Computed values

crystal & symmetry & case & method & result \\
\hline
HfTi2N3 & C2/m & Immm order & GGA-PBE & a-axis length 5.343 Å; length of lattice vector b 9.256 Å; cell length c 3.088 Å; theoretical density 8.427 g/cm³; ⟨d$_{NN}$⟩ 2.148 Å \\
ZrVH$_{3}$ & No. 63 & - & optB88-vdW & net magnetization 0.1 μ_B/atom \\
beta-AgBiSe$_{2}$ & - & -1.5% strain applied along the [0001] axis & GGA-PBE & mean transverse normal strain 0.493 % \\
SnSi$_{3}$O$_{8}$ & No. 5 & uniaxially strained by +3% along [010], zero transverse strain & GGA-PBEsol & average electron effective mass 0.77 m0 \\